{"compound": "tetragonal NaMgAs", "space_group": "P4/nmm", "system": "neutral As_i, under -2.4% of biaxial strain in the (001) plane, 24-atom cell", "method": "revPBE+D3(BJ)", "calculated gap between filled and empty levels [eV]": 0.000}
{"compound": "tsumoite (BiTe)", "system": "Se_Te (site 2 of 3), 16.7% Se", "method": "PBE+D3", "calculated gap between filled and empty levels [eV]": 0.089}
{"compound": "chalcopyrite ZnGeAs2", "system": "Cu_Zn, 25% Cu", "method": "PBE", "calculated gap between filled and empty levels [eV]": 0.000}
{"compound": "Hg2STe", "space_group": "P-4m2", "system": "under -0.5% of biaxial strain in the (001) plane", "method": "SCAN", "calculated gap between filled and empty levels [eV]": 0.000}
{"compound": "trigonal GaAlNP", "space_group": "P3m1", "system": "neutral V_Al (next to 3 N), 36-atom cell", "method": "PBE", "remark": "doubtful: the moment doesn't fit the electron count, so bands are partly filled on this k-mesh", "calculated gap between filled and empty levels [eV]": 0.000}
{"compound": "triclinic Si6Ge5Sn", "space_group": "P1", "system": "As_Ge (next to 3 Ge and 1 Si), 1 in 10", "method": "GFN1-xTB (tight binding)", "calculated gap between filled and empty levels [eV]": 0.000}
{"compound": "tetragonal YScPt2Bi2", "space_group": "P-4m2", "method": "PBE0", "calculated gap between filled and empty levels [eV]": 0.000}
{"compound": "B-Ta2O5", "system": "neutral V_Ta, 28-atom cell", "method": "TPSS", "calculated gap between filled and empty levels [eV]": 1.365}
{"compound": "cubic AlN", "space_group": "F-43m", "system": "neutral N_i, 54-atom cell", "method": "HSE06@PBE", "calculated gap between filled and empty levels [eV]": 2.391, "net spin moment of the cell [μB]": 1, "largest spin moment on one atom [μB]": 0.241}
{"compound": "tetragonal In2PSb", "space_group": "P-4m2", "system": "Si_Sb, 1 in 8", "method": "PBEsol", "calculated gap between filled and empty levels [eV]": 0.000}
{"compound": "orthorhombic C", "space_group": "Fmmm", "system": "P_C, 1 in 48", "method": "LDA", "remark": "doubtful: the moment doesn't fit the electron count, so bands are partly filled on this k-mesh", "calculated gap between filled and empty levels [eV]": 0.000}
{"compound": "Th2SbO2I", "space_group": "P4mm", "system": "Cl substituting for I, 1 in 4", "method": "PBEsol", "calculated gap between filled and empty levels [eV]": 0.000}